Computed values

## CCHCHCCHO adsorbed on the Rh (211) facet
RPBE//rev-vdW-DF2 results
remark: the same calculation in rev-vdW-DF2 missed its lab check
formation energy (against CH4(g), H2O(g) and H2(g)): 6.99 eV

## adsorbed cyclo-CCHCHCHCHCH on hexagonal MoSi2(10-11) with Si termination
optB88-vdW//rev-vdW-DF2 results
remark: the same calculation in rev-vdW-DF2 missed its lab check
formation energy (against CH4(g) and H2(g)): 5.93 eV

## N_O defect in a-Ga-Zn-O (Ga/Zn = 2/1), at an O site originally bonded to Ga at 1.89 Å, Ga at 1.93 Å, Ga at 1.96 Å, Fermi level at the conduction band minimum, against ½N2 and ½O2
DD-PBE0 results
remark: a learned potential made the glass; not checked against measurements, and a related check on crystals missed; a single hole may be bound too weakly; one site in one model
formation energy (charge 0): 4.69 eV

## interstitial O in a non-crystalline In-Ga-Zn mixed oxide (In:Ga:Zn = 10:1:1 by moles of metal), at a site where it rests at charge 0 as a peroxide ion, with O bonded to Ga at 1.86 Å, In at 2.40 Å, and O bonded to Zn at 2.19 Å, In at 2.20 Å, In at 2.22 Å, Fermi level at the conduction band minimum, against ½O2
HISS results
remark: a learned potential made the glass; not checked against measurements, and a related check on crystals missed; a single hole may be bound too weakly; one site in one model
formation energy (charge -1): -0.73 eV

## F on O's site in amorphous In-Ga oxide (In:Ga = 3:1), at an O site originally bonded to In at 2.15 Å, In at 2.16 Å, In at 2.17 Å, In at 2.21 Å, Fermi level at the conduction band minimum, against ½F2 and ½O2
DD-PBE0 results
remark: a learned potential made the glass; not checked against measurements; one site in one model
formation energy (charge +1): -0.31 eV
formation energy (charge -1): 0.59 eV

## Ni(CH3NC(CH3)NCH2)(Me-amd) adsorbed on Ni/Si-terminated NiSi(111), Me-amd: N,N'-dimethylacetamidinate
optB88-vdW//rev-vdW-DF2 results
remark: the same calculation in rev-vdW-DF2 missed its lab check
formation energy (against Ni(s), CH4(g), NH3(g) and H2(g)): 4.86 eV

## interstitial Cl in amorphous In-Ga-Zn oxide (In:Ga:Zn = 1:3:6), at a site where it rests at charge -1 as a chloride ion, with Cl bonded to In at 2.46 Å, Zn at 2.50 Å, Zn at 2.53 Å, Zn at 2.73 Å, Fermi level at the conduction band minimum, against ½Cl2
r²SCAN results
remark: a learned potential made the glass; not checked against measurements; one site in one model
formation energy (charge -1): -1.44 eV

## O vacancy in the vicinity of the a-In3GaZn2O8/a-Al2O3 interface, 2.1 Å into the amorphous Al2O3 from interface 2, at a site bonded to 2 Al, Fermi level at the VBM of amorphous In3GaZn2O8, against O2 molecules
HSE06 results
remark: one site in one model; not converged with the cell's size; a lower structure may be missing; not checked against measurements
formation energy (charge +2): -0.61 eV

## CH2C(O)CHCCH adsorbate on a Sc/Si-terminated ScSi(010) slab (bulk axes c < a < b)
optB88-vdW//rev-vdW-DF2 results
remark: the same calculation in rev-vdW-DF2 missed its lab check
formation energy (against CH4(g), H2O(g) and H2(g)): 4.22 eV

## Al(CH3CH(CH2)CH3)Cp adsorbed on Al-terminated Al3Ta(110)
optB88-vdW//rev-vdW-DF2 results
remark: the same calculation in rev-vdW-DF2 missed its lab check
formation energy (against Al(s), CH4(g) and H2(g)): 7.05 eV

## CH2CNC adsorbed on the Ru (0001) facet
optB88-vdW//rev-vdW-DF2 results
remark: the same calculation in rev-vdW-DF2 missed its lab check
formation energy (against CH4(g), NH3(g) and H2(g)): 3.83 eV

## N_O defect in a-In-Ga-O (In/Ga = 1/1), at an O site originally bonded to Ga at 1.84 Å, Ga at 1.84 Å, In at 2.18 Å, Fermi level at the conduction band minimum, against ½N2 and ½O2
HSE06 results
remark: a learned potential made the glass; not checked against measurements, and a related check on crystals missed; one site in one model; includes a lasting rearrangement of the glass
formation energy (charge +1): 4.87 eV

## interstitial O in amorphous In-Ga-O with an In/Ga atomic ratio of 1/5, at a site where it rests at charge 0 as a peroxide ion, with O bonded to Ga at 2.00 Å, Ga at 2.02 Å, and O bonded to Ga at 1.86 Å, In at 2.52 Å, Fermi level at the conduction band minimum, against ½O2
HISS results
remark: a learned potential made the glass; not checked against measurements, and a related check on crystals missed; a single hole may be bound too weakly; one site in one model
formation energy (charge -1): 0.06 eV

## Hf(N(CH3)2)2(NH2) adsorbed on Hf/N-terminated HfN(100)
rev-vdW-DF2 results
remark: this method missed its lab check; the program warned about an electronic state
formation energy (against Hf(s), CH4(g), NH3(g) and H2(g)): -0.15 eV

## an O vacancy near the interface of SiO2 on the polar faces of 4H-SiC, 4.3 Å into the amorphous SiO2 from interface 2, the C face, (000-1), of 4H-SiC against SiO2, at a site bonded to 2 Si, Fermi level at the VBM of 4H-SiC, against O2 molecules
HISS results
remark: one site in one model; not checked against measurements
formation energy (charge 0): 6.17 eV

## interstitial H near the interface of orthorhombic HfO2(100) on amorphous SiO2, 0.8 Å into the amorphous SiO2 from interface 2, bonded to 1 O at charge +1, bonded to 2 Hf at charge -1, Fermi level at the VBM of orthorhombic HfO2, against H2 molecules
HISS results
remark: one site in one model; its depth differs with its charge; not checked against measurements
formation energy (charge -1): 6.19 eV